First-principles data

r2SCAN gives orthorhombic Co5NiPt6 (Immm, no. 71) a 3d-projected electron count per Co site in the occupied bands of 7.6, an occupied Co 3d band center relative to the Fermi level of -2.79 eV, a 3d-projected electron count per Ni site in the occupied bands of 8.7, an occupied Ni 3d band center relative to the Fermi level of -2.15 eV, a 5d-projected electron count per Pt site in the occupied bands of 9.0 and an occupied Pt 5d band center relative to the Fermi level of -3.79 eV.

r2SCAN gives rhombohedral Al8Ba3Sr (R3m, no. 160) a Ba 5d PDOS at EF (states/eV/Ba atom) of 0.49, a Sr 4d PDOS at EF (states/eV/Sr atom) of 0.44 and an Al 3p PDOS at EF (states/eV/Al atom) of 0.39.

r2SCAN+rVV10 predicts that tetragonal CCl2OPt (P42/m, no. 84) has an E above hull of 104 meV per atom, a crystal binding energy relative to isolated atoms of 4.54 eV atom⁻¹, a density of 4.69 g/cm3 and an energy of formation including the spin-orbit interaction of -0.669 eV atom⁻¹.

HSE06 predicts that SrN2 (C2/c) has a computed band gap of 0.00 eV.